Calculated properties

With r2SCAN+SOC, we obtain for ordered V2Si0.5Sn0.5C [P-6m2, hexagonal] a density of electronic states g(E) within roughly 0.2 eV on either side of the Fermi level of 0.682 states/eV per atom. With PET-OMat-S (machine-learned potential), we obtain for Co4 Ni1 [Immm, orthorhombic] (-1.2% isotropic strain within the (100) plane) a volume of 10.6 Å^3/atom. Calculations on Cu1 Sc1 Te2 [I-42d, tetragonal] with GGA-PBEsol yield an elastic Debye temperature θD of 122.9 K. With r²SCAN, we obtain for Al1 P1 [P4_2/mnm, tetragonal] (biaxially strained by +3% in the (100) plane, cell otherwise fixed) an average nearest-neighbor distance of 2.413 Å, a minimum distance from Al to its nearest neighbors of 2.413 Å and a longest Al–X distance (X = first-shell neighbor) of 2.437 Å.